Calculated properties

Formula  Symmetry  expt.  Functional  Result
HgZn4Te5  No. 82  -  hybrid DFT (HSE06)  computed least direct gap 1.78 eV
monteponite (CdO)  -  smallest direct gap 2.28 eV  hybrid DFT (HSE06)  computed least direct gap 2.27 eV
Tl2CdAs2Te5  R3m  -  r²SCANh  computed least direct gap 0.89 eV; density 7.12 g/cm³
Sc3AsSe2Cl2  No. 71  -  HSE06+D3  computed least direct gap 1.17 eV; density 4.02 g/cm³; energy above competing phases 40 meV/atom
NaBO2  No. 167  -  hybrid DFT (HSE06)  computed least direct gap 4.86 eV
Rb6MoN4  No. 186  -  hybrid DFT (HSE06)  computed least direct gap 1.34 eV
Rb2TlAgF6  No. 225  -  hybrid DFT (HSE06)  computed least direct gap 2.53 eV; density 5.20 g/cm³; energy above competing phases -24 meV/atom
LiAl(TeO3)2  No. 14  -  hybrid DFT (HSE06)  computed least direct gap 4.72 eV
cubic FeSe2  -  -  hybrid DFT (HSE06)  computed least direct gap 1.52 eV
Rb2GaF7  No. 123  -  hybrid DFT (HSE06)  computed least direct gap 4.80 eV; density 3.44 g/cm³; energy above competing phases 89 meV/atom
CsKO  No. 129  -  hybrid DFT (HSE06)  computed least direct gap 2.89 eV
In4GeSiS4  No. 11  -  hybrid DFT (HSE06)  computed least direct gap 1.57 eV; density 4.11 g/cm³
Cs2S2  No. 71  -  hybrid DFT (HSE06)  computed least direct gap 2.95 eV
LuOCl  No. 166  -  hybrid DFT (HSE06)  computed least direct gap 6.30 eV
alpha-YSF  P4/nmm  -  hybrid DFT (HSE06)  computed least direct gap 2.28 eV
NaLaCd2O4  C2/c  -  hybrid DFT (HSE06)  computed least direct gap 3.16 eV